Computed values

Compound  Theory  Remark  Relative energy of substitutional Cu, referenced to the most stable Cu state there [eV]  Energy of the Cu_Rh–v_Rh pair above the most favourable Cu configuration there [eV]
diffusion of copper in bulk rhodium  r2SCAN  this method missed its lab check  0.00  1.79